Simulation summary

We ran WC+SOC on AgSn (space group P3m1, trigonal) (remark: doubtful) and found that its density of states within about 0.2 eV of the Fermi energy is 0.429 states/eV per atom and its mean carrier speed at the Fermi energy is 8.919 10⁵ m/s.

We ran DFT-r2SCAN on Hf2N (space group P42/mnm) (at 4 GPa) and found that its density of states within about 0.2 eV of the Fermi energy is 0.390 states/eV per atom.